compound, system, theory, remark, on-site force constant of Gd along the softest direction [eV/Å²], on-site force constant of Gd along the intermediate principal axis [eV/Å²], on-site force constant of Gd along the stiffest direction [eV/Å²]
α-GaN, "Gd_{Ga} defect, neutral charge state", PBEsol, "from a small supercell, whose images affect the defect strongly", 18.7, 21.7, 21.7